At the PBEsol level, ZnAg2Au in I-4m2, no. 119 (constrained to the AuCu2Zn lattice) shows a ρλ perpendicular to the c-axis of 8.155 10⁻¹⁶ Ω m² and a ρ0λ along c of 6.915 10⁻¹⁶ Ω m². According to PBEsol, Ca2SrSi in P4/mmm, no. 123 (constrained to the SrCa2Ga lattice) has a ρλ perpendicular to the c-axis of 18.94 10⁻¹⁶ Ω m² and a ρ0λ along c of 16.46 10⁻¹⁶ Ω m². At the WC level, aluminium (Al) (-1.2% uniaxial strain parallel to [111]) shows a ρλ perpendicular to the c-axis of 4.920 10⁻¹⁶ Ω m², a ρ0λ along c of 5.176 10⁻¹⁶ Ω m², a strain energy per atom of 0.928 meV atom⁻¹ and a uniaxial stress σ (positive in tension) of -1.465 GPa. At the PBEsol level, TiWC2 in R-3m, no. 166 shows a ρλ perpendicular to the c-axis of 8.924 10⁻¹⁶ Ω m² and a ρ0λ along c of 12.84 10⁻¹⁶ Ω m².